Simulation summary

| Compound | Space group | System | Method | Remark | Ionisation energy [eV] |
|---|---|---|---|---|---|
| Sn3Se3S | P21/m | 2D form, 1 layer thick | HISS | - | 5.34 |
| Na2Li2SrP2 | R-3m | (11-20) slab, d_slab = 11.1 Å | HSE12s | - | 3.85 |
| Sn3PtS8 | P2/m | 2D form, 1 layer thick | HSE06+D3 | - | 7.06 |
| Cs3AgF4 | Immm | (100) slab, d_slab = 6.0 Å | r2SCAN | - | 2.93 |
| Rb2LiAlF6 | P-3m1 | (11-20) surface, 8.8 Å film | HLE16 | - | 9.08 |
| UO2Br | - | 2D form | TASK | - | 5.81 |
| CaInO2Cl | C2/m | (100) surface, 21.6 Å film | PBEsol | - | 6.43 |
| BaTiO3 | P21/m | (001) surface, 6.3 Å film | PBEsol | - | 5.25 |
| ordered In0.6Ga0.4As0.2Sb0.8 | Imm2 | (100) slab, d_slab = 4.4 Å | AM05 | - | 4.65 |
| Cs2RhF4Cl2 | I4/mmm | (100) surface, 6.9 Å film | WC | - | 5.83 |
| Cd2HgSe2Te | Imm2 | (100) slab, d_slab = 11.0 Å | HSE06 | - | 5.69 |
| B5As3Sb2 | C2 | (100) slab, d_slab = 15.7 Å | TM | - | 5.29 |
| orthorhombic ZnGeN2 | Pna21 | (010) slab, d_slab = 6.4 Å | HSE06 | - | 6.77 |
| MnAs2F12 | - | neutral F vacancy (site 5 of 6) in a sheet, cell size N_atoms = 45 | LDA+U | doubtful | 7.79 |
| CuAlSSe | Cc | (010) slab, d_slab = 7.6 Å | HISS | - | 6.68 |
| Rb2Na3Br5 | C2/m | (010) surface, 6.7 Å film | PBEsol | - | 5.34 |